Calculations on RuCo₂GeSi₂ in Amm2 with r2SCAN yield an electronic DOS in a window of about ±0.2 eV centered on the Fermi energy of 0.227 states/eV per atom, a DOS spin polarization near E_F of 34.90 % and a maximum atom-resolved spin moment of 1.036 μ_B.
Calculations on In₄BP₅ in R3m (using the Ga₄BP₅ cell parameters) with vdW-DF2 yield an electronic DOS in a window of about ±0.2 eV centered on the Fermi energy of 0.033 states/eV per atom.
With r2SCAN, we obtain for Cu₆GaSb in Pmm2 (at 15 GPa) an electronic DOS in a window of about ±0.2 eV centered on the Fermi energy of 0.241 states/eV per atom.
Calculations on Ta₃PdAu₂ in P4/mmm with r2SCAN yield an electronic DOS in a window of about ±0.2 eV centered on the Fermi energy of 0.614 states/eV per atom.
With PBEsol, we obtain for HfNi₅As in P4/mmm an electronic DOS in a window of about ±0.2 eV centered on the Fermi energy of 0.486 states/eV per atom.
Calculations on V₃O₄Se₂ in P3m1 with rVV10 yield an electronic DOS in a window of about ±0.2 eV centered on the Fermi energy of 0.729 states/eV per atom, a DOS spin polarization near E_F of -36.91 % and a maximum atom-resolved spin moment of 0.446 μ_B.
With rev-vdW-DF2, we obtain for CuPbOS in P4/nmm (remark: doubtful: the average over energy may be far from the value at the Fermi level itself, and can even change the other way) an electronic DOS in a window of about ±0.2 eV centered on the Fermi energy of 0.535 states/eV per atom.
With r2SCAN, we obtain for TaTiIr₆ in P6̄m2 an electronic DOS in a window of about ±0.2 eV centered on the Fermi energy of 0.565 states/eV per atom.
Calculations on Zr2N2Te in P-3m1 (+1.5% uniaxial strain along [11-20]) with SCAN yield an electronic DOS in a window of about ±0.2 eV centered on the Fermi energy of 0.108 states/eV per atom.
With LDA, we obtain for TiNbAlC in P3̄m1 an electronic DOS in a window of about ±0.2 eV centered on the Fermi energy of 0.298 states/eV per atom.
Calculations on D022 vanadium trialuminide (+2% isotropic strain within the (110) plane) with PBEsol yield an electronic DOS in a window of about ±0.2 eV centered on the Fermi energy of 0.262 states/eV per atom, a mean Fermi speed of 1.981 10⁵ m/s, an energy relative to the unstrained structure of 11.21 meV atom⁻¹ and an average of the two in-plane principal stresses (tension taken as positive) of 6.028 GPa.
Calculations on SiGa in I4̄m2 with LDA yield an electronic DOS in a window of about ±0.2 eV centered on the Fermi energy of 0.415 states/eV per atom.
Calculations on W₃Ru₂Ni in P4/mmm with PBEsol yield an electronic DOS in a window of about ±0.2 eV centered on the Fermi energy of 0.911 states/eV per atom, a polycrystalline shear modulus in the Voigt-Reuss-Hill approximation of 139.3 GPa, an E_VRH of 363.2 GPa, a C11 of 567.0 GPa, a C12 of 129.2 GPa and a C13 of 235.7 GPa.
Calculations on BaIrSiO₆ in P312 ([0001]–[112̄0] shear strain: +4.5%) with v2-sregTM yield an electronic DOS in a window of about ±0.2 eV centered on the Fermi energy of 0.345 states/eV per atom, a DOS spin polarization near E_F of 42.61 % and a maximum atom-resolved spin moment of 1.356 μ_B.
With PBEsol, we obtain for CeYLi₄In₂ in P4/mmm (using the CeYAg₄In₂ cell parameters) (remark: doubtful) an electronic DOS in a window of about ±0.2 eV centered on the Fermi energy of 1.354 states/eV per atom and a maximum atom-resolved spin moment of 0.871 μ_B.
With rSCAN, we obtain for AgAuNiSn in P3m1 (at 2.5 GPa) an electronic DOS in a window of about ±0.2 eV centered on the Fermi energy of 0.349 states/eV per atom and a mean Fermi speed of 6.442 10⁵ m/s.
Calculations on Sb₂Ga₂SSe₅ in P3̄m1 (uniaxial strain ∥ [112̄0]: +1%) with r2SCAN+D3(BJ) yield an electronic DOS in a window of about ±0.2 eV centered on the Fermi energy of 0.140 states/eV per atom, an energy relative to the unstrained structure of 0.575 meV atom⁻¹ and a longitudinal stress in uniaxial tension (+) or compression (−) of 0.791 GPa.
With LDA, we obtain for VRh6In in P4/mmm an electronic DOS in a window of about ±0.2 eV centered on the Fermi energy of 1.023 states/eV per atom.
With LDA, we obtain for V6WSi in Pm-3 an electronic DOS in a window of about ±0.2 eV centered on the Fermi energy of 0.846 states/eV per atom.
With mTASK, we obtain for SrCaRu2O6 in P4/mmm an electronic DOS in a window of about ±0.2 eV centered on the Fermi energy of 0.208 states/eV per atom, a DOS spin polarization near E_F of -58.97 % and a maximum atom-resolved spin moment of 1.600 μ_B.
With HSE06, we obtain for Ag₅Au₂ in C2/m an electronic DOS in a window of about ±0.2 eV centered on the Fermi energy of 0.231 states/eV per atom.
Calculations on LiSc₄Ir₂ in R3̄m with r2SCAN yield an electronic DOS in a window of about ±0.2 eV centered on the Fermi energy of 0.862 states/eV per atom, a polycrystalline shear modulus in the Voigt-Reuss-Hill approximation of 25.22 GPa, an E_VRH of 70.06 GPa, a C11 of 134.6 GPa, a C12 of 84.91 GPa and a C13 of 93.51 GPa.
With HSE06, we obtain for anti-rutile dititanium nitride (under biaxial strain of +2.4% in the (100) plane, other dimensions fixed) (remark: doubtful: the k-mesh, or the interpolation on it, may be too coarse) an electronic DOS in a window of about ±0.2 eV centered on the Fermi energy of 0.374 states/eV per atom.
Calculations on Nb6MgPd3 in Amm2 with r2SCAN+SOC yield an electronic DOS in a window of about ±0.2 eV centered on the Fermi energy of 0.736 states/eV per atom.